Calculations on YMgO (Cmce) with DFT (r2SCAN) yield an interband ε2 (3 eV) of 6.8 and an interband ε2 (5 eV) of 1.8.

With r2SCAN+U shifted to the HSE06 gap, we obtain for SrMnP2O7 (P21/c) a refractive index at long wavelengths of 1.63, an electronic permittivity of 2.67, a refractive index at 589 nm of 1.65, a birefringence at long wavelengths of 0.015, a birefringence at 589 nm of 0.015 and a Abbe number of 72.